Calculated properties

Compound, Symmetry, Method, Remark, Heat of formation [eV per atom]
rhombohedral palladium(II) selenide (PdSe), "R-3m, no. 166", optB88-vdW, -, -0.16
Hf4Fe3Ir, P4/mmm, MACE-MPA-0 (machine-learned potential), -, -0.48
monoclinic AuNaCl4, "C2/c, no. 15", MACE-MPA-0 (machine-learned potential), -, -0.96
Ni5PbAs, P4/mmm, DFT (LDA), doubtful: it includes the strain energy of another functional's geometry, -0.04
ZrAgAl, P-62m, hybrid DFT (HSE06), -, -0.26
rhombohedral Ca6La, "R-3, no. 148", hybrid DFT (HSE06), -, 0.05
monoclinic AuAg7, "C2/m, no. 12", DFT (r2SCAN), -, -0.03
tetragonal lead metastannate (PbSnO3), "P4/mbm, no. 127", DFT (PBEsol), -, -1.48
orthorhombic TiWHf2O8, "C222, no. 21", optPBE-vdW, -, -3.13
VCo3, Pm-3m, DFT (LDA), doubtful: it includes the strain energy of another functional's geometry, -0.27
In2SnI6, R3, SCAN+rVV10, -, -0.73
trigonal CuBaSO6, "P312, no. 149", DFT (r2SCAN), doubtful, -1.36
rhombohedral NbB3, "R-3m, no. 166", SCAN, doubtful: it includes the strain energy of another functional's geometry, -0.45
tetragonal Co3Fe4, "I4/mmm, no. 139", DFT (r2SCAN), doubtful: it includes the strain energy of another functional's geometry, -0.19
orthorhombic Rh2La2MgLiSi4, "C222, no. 21", PET-OMat-S (machine-learned potential), -, -0.74
orthorhombic Hg6Mg2Sr, "Immm, no. 71", SOGGA, doubtful: it includes the strain energy of another functional's geometry, -0.31